## alpha-aluminum oxide, platinum incorporated on the aluminum sublattice, charge -2, spin 1/2, about C1 symmetry, nucleus: Al with 6 O at 1.86 to 1.97 Å, 4.59 Å from the atom with the most spin
DD-PBE0 on HSE06 geometries results
remark: this charge is never the stable one; the isotropic part lacks core polarization
²⁷Al Fermi contact coupling A$_{iso}$: 5.84 MHz
²⁷Al dipolar hyperfine coupling b (A$_∥$ = a$_{iso}$ + 2b): 0.54 MHz

## aluminum nitride, mercury incorporated on the aluminum sublattice, charge +1, spin 1, about Cs symmetry, nucleus: Al with 4 N at 1.88 to 1.90 Å, 1.9 Å from the atom with the most spin, mean of 2 alike
PBEsol on HSE06 geometries results
remark: the isotropic part lacks core polarization
²⁷Al Fermi contact coupling A$_{iso}$: -6.96 MHz
²⁷Al dipolar hyperfine coupling b (A$_∥$ = a$_{iso}$ + 2b): 0.31 MHz